TlFe2I8 (C2/m) by r2SCAN+U+rVV10 → formation energy from the elements -0.27 eV/atom
Ca2NbWO6 (P21/c) by r²SCAN → Curie-Weiss temperature θCW -564 K
C17H13Cl2NO4 (P-1) by r2SCAN+rVV10 → formation energy from the elements -0.22 eV/atom
Ba2SrGe6 (Immm) by r²SCAN → bulk elastic modulus 36 GPa
SrGeWO6 (P312) by r²SCAN → effective mass of electrons 0.88 m₀
La2NbPt3Ge4 (P-4m2) by r²SCAN → plasma energy ħω_p 3.24 eV, root-mean-square Fermi velocity 4.90 ×10⁵ m/s, ρ0 × λ 26.4 ×10⁻¹⁶ Ω m², lowest plasma frequency ωp 0.97 eV, largest principal value of ωp 3.91 eV, ρ × λ (best axis) 18.3 ×10⁻¹⁶ Ω m²
Zr6CrBi2 (P-62m) by r²SCAN → worst-axis ρ0λ 47.4 ×10⁻¹⁶ Ω m², transport spin polarisation 41 %
BaIn2Ga2 (I4/mmm) by r²SCAN → interband ε2 averaged over 800–2500 nm 31
TaW3 (P2/m) by r²SCAN → formation energy from the elements -0.08 eV/atom
ordered Hf0.875Ti0.125O2 (P1) by r2SCAN shifted to the HSE06 gap → zero-frequency electronic refractive index 2.13, high-frequency dielectric constant 4.53, index of refraction at 589 nm 2.17, zero-frequency electronic birefringence Δn(0) 0.062, optical birefringence at 589 nm 0.066, νd 41
YHBr2 (R3m) by r2SCAN+rVV10 shifted to the HSE06 gap → lowest photon energy with direct absorption coefficient α_dir ≥ 1 μm⁻¹ 4.68 eV, theoretical onset energy in excess of the band gap Eg 0.10 eV, lowest photon energy with direct absorption coefficient α_dir ≥ 10 μm⁻¹ 4.83 eV, α_dir(589 nm) 0.00 per μm, η_max of an ideal 0.5 μm thick solar cell (direct transitions only) 0.0 %
ZrAu9 (C2/m) by r²SCAN → second-order elastic constant C46 4.0 GPa
Sc3Ag2Sn (Cmmm) by r²SCAN → second-order elastic constant C44 41.9 GPa, second-order elastic constant C55 51.9 GPa, second-order elastic constant C66 17.1 GPa
TlMnScBr6 (P-31c) by r2SCAN+U+rVV10 → valence-band separation Ev1 − Ev2 within the VBM spin channel 0.28 eV
RbNaInF5 (C2/c) by r2SCAN shifted to the HSE06 gap → refractive index n for 589 nm light polarised at 6° to the c axis 1.39, refractive index at 589 nm nearly normal to the bc plane 1.40, refractive index along the b axis at 589 nm 1.40
BaMg2Ga4Al (R-3m) by r²SCAN → theoretical band gap 0.00 eV